Simulation summary

Task: estimate the r2SCAN meta-GGA result for a Zn atom (neighbours O at 1.90, 1.91, 2.05 and 2.11 Å; nearest metal Ga at 2.69 Å; 1.44 Å from the defect) at an O vacancy (charge +1; the missing O was bonded to 2 Ga and 2 Zn; nearest metals Zn at 1.4 Å, Ga at 1.8 Å, Zn at 2.3 Å, Ga at 2.3 Å and Ga at 3.4 Å) in amorphous In-Ga-Zn-O (In:Ga:Zn = 1:3:2) (remark: a learned potential made the glass; this form is never the stable one in HSE06).
Answer: net s spin on the atom (in its PAW sphere) 0.012 electrons, net p spin on the atom (in its PAW sphere) 0.023 electrons and net d spin on the atom (in its PAW sphere) 0.031 electrons

Task: estimate the r2SCAN meta-GGA result for Si-doped monoclinic HfO2 (P21/c) with 6.25% of cation sites substituted (on a (111) polar-phase template at +1% epitaxial strain, in its own energetically favored orientation, one Hf30Si2O64 quasirandom configuration) (remark: not checked against measurements; the monoclinic phase is strongly distorted).
Answer: energy relative to the polar Pca21 film -4.9 meV per formula unit

Task: estimate the dielectric-dependent range-separated hybrid r2SCAN result for the Co adatom defect in free-standing monolayer MoSe2 (2H phase) (remark: such values missed their lab check).
Answer: transition level above valence band (+1/0) 1.39 eV, transition level below conduction band (+1/0) 1.05 eV and transition level relative to the vacuum level (+1/0) -4.60 eV

Q: What does B2GP-PLYP-D3(BJ)//ωB97X-D3(BJ) give for H atom loss from gaseous GeH2Cl to form GeHCl (remark: not checked against measurements)?
A: The bond dissociation energy at 0 K is 1.87 eV.

Task: estimate the HSE06 hybrid DFT result for (Li, Al)-codoped w-ZnO with Li on 4.17% and Al on 4.17% of cation sites (0 GPa, Zn44Li2Al2O48 quasirandom supercell, single configuration) (remark: not checked against measurements).
Answer: longitudinal sound speed along c at open circuit 6.45 km/s

Q: What does r2SCAN-D4//ωB97X-D3(BJ) give for the gas-phase DI channel e⁻ + H2CS → 2e⁻ + CH2⁺ + S (remark: not checked against measurements)?
A: The thermochemical threshold energy at 0 K is 15.94 eV.

Q: What does HSE06 hybrid DFT give for an undercoordinated Si atom with three O neighbours near the interface in model 2 of SiO2 on Si(001) (within non-crystalline SiO2, 2.6 Å from interface no. 1) (remark: one site in one model; its depth differs with its charge; this method missed its lab check)?
A: The effective correlation energy U (charge 0) is 1.49 eV.

Task: estimate the RPBE//r2SCAN+rVV10 result for the reaction FC6H4NH2 → C6H5FN* + H* (by C-H scission) on bare (110) face of tungsten (1.13 nm² supercell) (remark: not checked against measurements).
Answer: reaction energy (from the separated reactants to the adsorbed products) -1.22 eV

Task: estimate the r2SCAN with HSE06 band edges result for Br on Si's site in diamond cubic Si (Fd-3m) (remark: a charge may not be stable).
Answer: highest stable charge 2 e

Q: What does rev-vdW-DF2//r2SCAN+rVV10 give for the reaction [C5H4N]* + HfCl4 → Cl* + [C5H4N]HfCl3* at a full inhibitor layer of pyridine (bound by pyridine → C5H4N* + ½ H2; 4.7 per nm²), less one molecule per cell, on bare (111) face of copper (1.48 nm² supercell) (remark: not checked against measurements; from a constrained structure, not a true saddle)?
A: The transition-state energy (relative to the separated reactants) is 0.83 eV and the activation barrier (from the adsorbed state) is 1.43 eV.

Q: What does ωB97M-V/SMD//B3LYP-D4 with no outer waters give for the formation of trigonal-bipyramidal [ZrF3(OH)2]⁻(aq) from octahedral [ZrF3(OH)2(H2O)]⁻(aq) (both singlets) (atom balance closed with H2O(liq)) (remark: not checked against measurements)?
A: The standard Gibbs energy change at 25 °C is 12.5 kJ/mol.

Task: estimate the r2SCAN ΔSCF on r2SCAN+rVV10 geometries result for an F atom (bonded to Si, and to Zn of the surface) of intact adsorbed SiF4 on clean amorphous InGaZnO4 surface (adsorbed at an areal density of 0.86/nm²) (remark: not checked against measurements; one small patch, and a learned potential made the glass).
Answer: core-level F 1s binding-energy shift (relative to F bonded to Si in gaseous SiF4) -2.97 eV, initial-state part of the F 1s shift (relative to F bonded to Si in gaseous SiF4) -0.83 eV and final-state (screening) part of the F 1s shift (relative to F bonded to Si in gaseous SiF4) -2.14 eV

Task: estimate the B2GP-PLYP-D3(BJ)//ωB97X-D3(BJ) result for the gas-phase DI channel e⁻ + TaI5 → 2e⁻ + TaI4⁺ + I (remark: not checked against measurements).
Answer: thermochemical threshold energy at 0 K 8.63 eV

Task: estimate the r2SCAN molecular dynamics result for one impact of a neutral 5 eV F atom on bare Mo(110) (incident along the normal, aimed at a point 0.1 Å from the highest Mo atom, on a line that passes 0.10 Å from Mo at the top and 1.47 Å from Mo 2.1 Å below the top, slab at 0 K, depths below the host's highest atom, negative above it) (remark: one trajectory, not a mean).
Answer: distance from the projectile to its nearest atom (at 1.1 fs) 3.06 Å, distance from the projectile to its nearest atom (at 8.1 fs) 2.42 Å, distance from the projectile to its nearest atom (at 14.6 fs) 1.77 Å, distance from the projectile to its nearest atom (at 21.1 fs) 1.37 Å, distance from the projectile to its nearest atom (at 26.3 fs) 1.71 Å and distance from the projectile to its nearest atom (at 34.7 fs) 2.56 Å

Q: What does HSE06 (partly with r2SCAN force constants) + T-matrix and Boltzmann transport give for P at the Al position in α-alumina (R-3c, rhombohedral) (BTE-RTA, T = 300 K, q = +2, n_def = 1e20 cm⁻³, carrier-phonon scattering not included) (remark: the same calculation in r2SCAN missed its lab check on dopants that give free carriers; the defect's scattering is probably a little low)?
A: The phonon frequency (below which 50% of the heat is carried) is 4.5 THz and the phonon mean free path (below which 50% of the heat is carried) is 61 nm.

Q: What does r2SCAN+rVV10 give for single Sn atom on free-standing monolayer 1H-WS2 with a single W vacancy (at the saddle point for penetration through the sheet)?
A: The distance from the sheet's mid-plane is 1.65 Å, the Bader charge of Sn is 1.33 e, the Hirshfeld moment of Sn is 0.00 μB, the net spin moment is 0 μB, the shortest Sn-S distance is 2.33 Å and the deformation energy of the sheet is 1.79 eV.